DFT results

According to ωB97M-V//r2SCAN+rVV10, the reaction C6H13S* + H2O → HexSH + OH* at a full inhibitor layer of hexanethiol (bound by HexSH + OH* → C6H13S* + H2O; 4.2 per nm²) on amorphous HfO2 surface with an OH density of 6.7 nm⁻² (1.19 nm² supercell) (remark: r2SCAN+rVV10 missed its lab check on layers' densities and losses; one patch of a glass that a learned potential made) has an activation energy Ea referenced to the adsorbed state of 1.20 eV, an energy of the transition state with respect to the separated reactants of 0.42 eV, an energy of the adsorbed products relative to the separated reactants of 0.30 eV, a reaction energy including product desorption, relative to the separated reactants of 0.59 eV and an E_des of the gaseous product of 0.29 eV. At the harmonic transition-state theory on optB88-vdW//rev-vdW-DF2 level, the dissociation of adsorbed SiF3 into adsorbed SiF2 and F on Rh(211) (remark: the same calculation in rev-vdW-DF2 missed its lab check on barriers) shows a lg(k_fwd/s⁻¹) at 200 °C of 4.0, a lg(k_fwd/s⁻¹) at 300 °C of 5.6, a lg(k_fwd/s⁻¹) at 400 °C of 6.6 and a log₁₀(k_−1/s⁻¹), reverse step, per site with θ = 1 for each reacting adsorbate, T = 300 °C of 8.9.